PBEsol run on Rh2NiGa3 (space group P4/mmm), Sn substituting for Ga (14-fold site), 1 in 12 finished: substitution energy E_sub = 0.91 eV
PBEsol run on NiBi2O6 (space group P42/mnm), (001) surface, 19.5 Å film finished: surface energy σ = 1.05 J/m^2